At the r²SCAN level, the (211) surface of tetragonal Pb2Rh (I4/mcm) shows a work function of 4.09 eV.
At the r²SCAN level, the (010) surface of orthorhombic TiW3 (Immm) shows a work function of 4.79 eV.